First-principles data

## Fe$_{13}$Si$_{3}$ (#221), (211)-oriented surface
DFT-r2SCAN results
surface energy γ: 2.43 J/m^2

## Sc4HgS2 (Cmcm), (023) surface
r²SCAN+rVV10 results
surface energy γ: 1.30 J/m^2

## Ca3Pt2Ga2 (Pbcm), (110) surface
DFT-r2SCAN results
surface energy γ: 0.94 J/m^2

## C$_{4}$P$_{2}$F$_{12}$ (#14), (10$\bar{1}$)-oriented surface
r²SCAN+rVV10 results
surface energy γ: 0.11 J/m^2

## ferroelectric perovskite cadmium titanate (#33), (111)-oriented surface
DFT-r2SCAN results
surface energy γ: 1.24 J/m^2

## Zr3Pt4Sb4 (I-42m), (103) surface
DFT-r2SCAN results
surface energy γ: 1.48 J/m^2

## HfTi$_{2}$C$_{2}$ (#166), (0001)-oriented surface
DFT-PBEsol results
surface energy γ: 1.74 J/m^2

## TeSe$_{3}$O (#1), (1$\bar{1}$1)-oriented surface
r²SCAN+rVV10 results
surface energy γ: 0.27 J/m^2

## SrMg8Al4 (I4/mmm), (111) surface
DFT-r2SCAN results
surface energy γ: 0.76 J/m^2

## RbNa$_{2}$Bi (#59), (111)-oriented surface
r²SCAN+rVV10 results
surface energy γ: 0.33 J/m^2

## Sr$_{16}$GeSi$_{7}$O$_{32}$ (#1), (010)-oriented surface
DFT-r2SCAN results
surface energy γ: 0.86 J/m^2

## Ni$_{2}$Si$_{3}$ (#194), (10$\bar{1}$3)-oriented surface, no spin
DFT-r2SCAN results
surface energy γ: 1.59 J/m^2

## BaAgInSn$_{2}$ (#119), (101)-oriented surface
r²SCAN+rVV10 results
surface energy γ: 0.67 J/m^2

## In$_{3}$Te$_{2}$ (#166), (01$\bar{1}$5)-oriented surface
DFT-r2SCAN results
surface energy γ: 0.22 J/m^2

## Ti$_{5}$Ru$_{6}$Al (#71), (101)-oriented surface
DFT-r2SCAN results
surface energy γ: 2.95 J/m^2

## Fe5Co3 (Im-3m), (110) surface
DFT-r2SCAN results
surface energy γ: 2.71 J/m^2